V_Ga[0] (site 1 of 3) in ordered In0.5Ga0.5N (P3m1) (simulation box of 36 atoms) was studied in LDA (remark: doubtful: the moment doesn't fit the electron count, so bands are partly filled on this k-mesh), where its net spin moment of the cell equals 2.701 μB and its largest spin moment on one atom equals 0.440 μB.